orthorhombic NiPtSi2Ti2 in Pmc2_1, (010) face, t_film = 21.7 Å by PET-OMat-S+D3(BJ) (machine-learned potential) → surface formation energy 3.0 J m-2
triclinic As2BaO8Pb2 in P1 by GGA-PBEsol → E_form -1.7 eV/atom
orthorhombic MoSi6Ti2 in C222, (001) face, t_film = 13.0 Å by GGA-PBE → mean NN distance 2.561 Å, separation of the film's two opposite outermost atomic planes 10.98 Å, minimum interatomic distance 2.540 Å
ScIn3Te4 in I-42m, (100) surface, 12.4 Å film by GGA-PBEsol → CBM depth below vacuum 4.6 eV
cubic ordered AlAs0.75P0.25 in P-43m by PET-MAD-S 1.6 (machine-learned potential) → Voigt–Reuss–Hill shear modulus 41.69 GPa, isotropic Young's modulus in the Voigt–Reuss–Hill (VRH) scheme 104.4 GPa, largest normal-mode wavenumber at the simulation cell's Brillouin-zone center 394.4 cm⁻¹, formation energy referenced to the F-43m phases of AlP and AlAs 5.120 meV/atom, Poisson's ratio (Hill) 0.252, estimated Vickers hardness (empirical correlation) 6.295 GPa
cubic Ni5Zr in F-43m, Cu(Ni) defect (16-fold site), site fraction 1/20 by optB88-vdW (remark: doubtful) → density of states N(E) averaged over approximately E_F ± 0.4 eV 0.932 states/eV per atom
rhombohedral CGe in R-3m by CHGNet 0.3.0 (machine-learned potential) → mean atomic volume 13 Å³ per atom
tetragonal ordered Ge0.5Si0.5O2 in I4_1md, (110) face, t_film = 4.3 Å by GGA-PBEsol → CBM depth below vacuum 5.6 eV
MgZnSe2 in P3m1 by PET-OMAD-S (machine-learned potential) (remark: without LO-TO splitting) → ω_max(Γ) 288 cm⁻¹
trigonal Ca2HN in P-3m1, (10-10) face, t_film = 6.0 Å by LDA → VBM depth below vacuum 3.8 eV
orthorhombic HfS8TiZr2 in Amm2, 2D slab, 1 monolayer by PBE+D3(BJ) → energy of cleavage 0.4 J m-2
CuPt-ordered InGaSb2 in R3m, (11-20) surface, 4.5 Å film by r²SCAN → VBM depth below vacuum 5.0 eV
Heusler AlFe2V, Mn(Fe) defect, site fraction 1/16 by PW91 (remark: doubtful: it includes the strain energy of another functional's geometry) → ΔE_sub 0.4 eV
orthorhombic MoSi6W2 in Fmmm by r2SCAN+SOC → density of states N(E) averaged over approximately E_F ± 0.4 eV 0.104 states/eV per atom
CoFe in Cmmm, (010) surface, 4.0 Å film by LDA → vacuum work function 5.2 eV
tetragonal Ge2NiPd2Ru in P-4m2 by GGA-PBE → theoretical E_g 0.0 eV